compound & system & method & remark & ⁷¹Ga quadrupole coupling C_Q (eQV_zz/h) [MHz] & electric field gradient asymmetry parameter \\
\hline
amorphous Ga-Zn oxide (Ga:Zn = 2:1) & Ga atom (with a share of the trapped electrons; neighbours O at 1.85, 2.00 and 2.00 Å; nearest metal Ga at 2.47 Å; 1.76 Å from the defect) at an O vacancy with one H 3.5 Å away (charge -1; as H on metal; the missing O was bonded to 2 Ga and 1 Zn; the metals nearest to the vacant site are Ga at 1.3 Å, Ga at 1.8 Å, Zn at 2.1 Å, Ga at 3.2 Å and Ga at 3.5 Å) & LAK on r2SCAN geometries & such values missed their lab check; a learned potential made the glass; metals trap two of the electrons; the sign means little, as η is near 1 & -27.0 & 0.92 \\